compound; system; method; remark; result
HfO₂ (amorphous, surface OH: 6.7 nm⁻²); "gain peak (mostly the O-H stretch of OH bonded to two Hf; the lower in wavenumber of 2 such) in the infrared difference spectrum (after less before, reacting groups only, field normal to the surface, 20 cm-1 line width) of the step O-HfCl3* + H2O → O-HfCl2(OH)* + HCl (earlier: HfCl4 binds at O-H and loses Cl as HCl), cell covering 1.2 square nanometres"; r²SCAN+rVV10; "such values missed their lab check in r2SCAN+rVV10; one small patch, and a learned potential made the glass; the product may have lower forms"; harmonic wavenumber 3711 cm-1
the aqueous cleavage of the Si-N bond of Si(NH2)2(OH)-NH2 (a cluster model of silicon nitride) by two HF; 3 further explicit waters, etchant at 1 mol/L, its parts already together, associative path; ωB97M-V/SMD//B3LYP-D4; this method missed its lab check; "Gibbs energy of the reactant complex relative to the separated reactants (25 °C) -12.6 kJ/mol; Gibbs energy of the first transition state relative to the separated reactants (Si-F forms, 25 °C) -0.6 kJ/mol; Gibbs energy of the first intermediate relative to the separated reactants (adduct, 25 °C) -53.9 kJ/mol; Gibbs energy of the second transition state relative to the separated reactants (H transfer, 25 °C) -47.6 kJ/mol; Gibbs energy of the second intermediate relative to the separated reactants (adduct, 25 °C) -98.5 kJ/mol; Gibbs energy of the third transition state relative to the separated reactants (Si-N breaks, 25 °C) -50.9 kJ/mol"
amorphous multicomponent oxide with In, Ga and Zn cations in a mole ratio of 1:3:6; "Zn atom (bonded to 4 O; to 5 O without the defect; 2.69 Å from the defect) at interstitial H (charge -1; as a hydroxyl; nearest metals Ga at 2.5 Å, Zn at 2.7 Å, Ga at 2.8 Å, Zn at 2.9 Å and In at 2.9 Å)"; r2SCAN; "not checked against measurements; a learned potential made the glass; metals trap two of the electrons, and in HSE06 such forms are almost never as stable as charge +1; includes a lasting rearrangement of the glass; without the cell's charged background, about 0.2 eV higher per unit of positive charge; with the core hole its sign may differ"; "initial-state Zn 1s binding-energy shift (relative to its element's mean in the defect-free film) 0.29 eV; initial-state Zn 1s binding-energy shift (relative to the same atom without the defect) 0.62 eV"
fluorinated bixbyite In2O3(111), with 10.1 F per nm²; recoil ejection of F from the surface, kick along the outward normal to the F atom, which has 2 F-In bonds to the surface and lies 0.39 Å below the highest atom, 1.78 nm² cell at 0 K, one trajectory after a recoil of 5.52 eV; r²SCAN molecular dynamics; -; "gain in potential energy (at 7.39 fs) 0.88 eV; gain in potential energy (at 15.84 fs) 2.24 eV; gain in potential energy (at 24.3 fs) 3.16 eV; gain in potential energy (at 36.74 fs) 3.83 eV; gain in potential energy (at 51.71 fs) 4.11 eV; gain in potential energy (at 68.7 fs) 4.16 eV"
amorphous In-Ga-Zn oxide (In:Ga:Zn = 3:1:2); "Zn atom (bonded to 5 O; 3.85 Å from the defect) at an O vacancy (charge 0; the missing O was bonded to 2 In, 1 Ga and 1 Zn; nearest metals In at 1.7 Å, Ga at 1.8 Å, In at 2.7 Å, Zn at 2.7 Å and Ga at 3.6 Å)"; HSE06 on r²SCAN geometries; "such values missed their lab check; a learned potential made the glass; the sign means little, as η is near 1"; quadrupole coupling C_Q of ⁶⁷Zn -16.4 MHz
dissociation of adsorbed SiIOCH(CH₃)₂ into adsorbed SiOCH(CH₃)₂ and I on the Si/Ti-terminated Ti₅Si₃(0001) surface; -; RPBE//rev-vdW-DF2; the program warned about an electronic state; activation barrier from the adsorbed reactant 0.71 eV
the aqueous cleavage of the Si-H bond of Si(GeH3)3-H (a cluster model of SiGe) by HF with H3O⁺; 3 further explicit waters, etchant at 1 mol/L, its parts already together, direct path with no adduct; B3LYP-D4/C-PCM; this method missed its lab check; Gibbs energy rise at 25 °C (between the two points that set ωB97M-V's barrier) 123.5 kJ/mol
pristine Ru(0001); ordered monolayer of the phosphonic acid C18H39O3P (R-PO(OH)2 → RPO3H* + ½ H2, R = octadecyl), 3.97 molecules per square nanometre, with 1 in the computational cell; BEEF-vdW on rev-vdW-DF2 geometries; not checked against measurements; "reaction energy per molecule (from the uncoated surface and the gas, negative if favourable) -2.65 eV; work function of the uncoated surface 5.23 eV"
Mo on W's site in free-standing monolayer WSe2 (2H) under 2% biaxial tension; -; r²SCAN+rVV10; -; most stable charge with Fermi level in mid gap 0.00 e
(010)-oriented β-Ga₂O₃ with a hydroxylated surface (terminal OH: 5.8 × 10¹⁴ cm⁻², bridging OH: 5.8 × 10¹⁴ cm⁻²); "surface O atom (bonded to 2 H and Ga; donating an H bond to O; 0.2 Å below the adsorbate-free surface's top heavy atom) beside reacted HCOOH (split into CHO2 (on Ga) and H (on O)), 0.73 nm⁻² coverage"; r²SCAN on r²SCAN+rVV10 geometries; other products may be lower; "Bader charge of O (ground state) -1.32 e; Bader charge of O (with the core hole, counting its charge) -0.97 e"
Ir(PF₃)₄ on the (111) surface of iridium precovered with 5.0 phosphorus atoms per nm²; 1.61 nm² of surface per periodic cell; RPBE//rev-vdW-DF2; "the same calculation in rev-vdW-DF2 missed its lab check on clean surfaces; an adsorbed state may be short-lived; the clean surface was searched harder than the layer"; change in adsorption energy from the clean surface (positive if weaker) -0.51 eV
ZrN(100), starting from the clean surface, with 1.2 N per nm² each exchanged for 2 O; simulation cell with a 0.84 nm² cross-section parallel to the surface; r²SCAN+rVV10; -; "mean Bader charge before the modification (surface Zr bonded to 1 O of the added atoms) 1.97 e; mean Bader charge after the modification (surface Zr bonded to 1 O of the added atoms) 2.03 e; mean length of the intact back bonds to N before the modification (surface Zr bonded to 1 O of the added atoms) 2.271 Å; mean length of the intact back bonds to N after the modification (surface Zr bonded to 1 O of the added atoms) 2.249 Å"
interstitial H near the interface of amorphous Al2O3 on amorphous SiO2; 4.7 Å into the amorphous SiO2 from interface 1, bonded to 1 O at charge +1, bonded to 1 Si at charge -1; HSE06; "one site in one model; includes a wider rearrangement of the stack; not converged with the cell's size; this method missed its lab check"; "transition level above valence band of amorphous Al2O3 (+1/-1) 4.12 eV; transition level below conduction band of amorphous Al2O3 (+1/-1) 1.32 eV; transition level above valence band of amorphous SiO2 (+1/-1) 4.63 eV; transition level below conduction band of amorphous SiO2 (+1/-1) 2.84 eV"
Ta-site Pd in amorphous Ta₃₉Al₁₄N₄₇; unweighted average over sites; PBEsol on r²SCAN geometries; "not checked against measurements; a learned potential made the glass"; substitution energy (against bulk Pd and bulk Ta) 1.65 eV
C-type Y₂O₃; Zn at the Y position (Zn(Y)), charge -2, spin 1/2, on the Y site with 6 O at a mean 2.28 Å, about C1 symmetry, nucleus: Y with 6 O at 2.29 to 2.32 Å, 3.12 Å from the atom with the most spin; HSE06; this charge is never the stable one; "net spin on the atom (in its Voronoi cell) 0.090 electrons; net s spin on the atom (in its PAW sphere) 0.006 electrons; net p spin on the atom (in its PAW sphere) 0.013 electrons; net d spin on the atom (in its PAW sphere) 0.055 electrons; net f spin on the atom (in its PAW sphere) 0.003 electrons"
transition state of the gas-phase protolysis Ti(CH3)2Cp2 + N2H4 → Ti(NH2NH)(CH3)Cp2 + CH4; reaction path with 2S+1 = 1; ωB97X-D3(BJ); -; "Ti-C distance (breaking bond) 2.80 Å; Ti-C Mayer bond order (breaking bond) 0.45; H-N distance (breaking bond) 1.24 Å; H-N Mayer bond order (breaking bond) 0.39; Ti-N distance (forming bond) 2.18 Å; Ti-N Mayer bond order (forming bond) 0.68"